Task: estimate the r2SCAN+rVV10 result for CsScHf3N5 (P2/m).
Answer: modulus of elasticity in shear 104 GPa and modulus of elasticity 259 GPa

Task: estimate the DFT (r2SCAN) result for NaLa2Pd3 (Cmcm).
Answer: bulk elastic modulus 47 GPa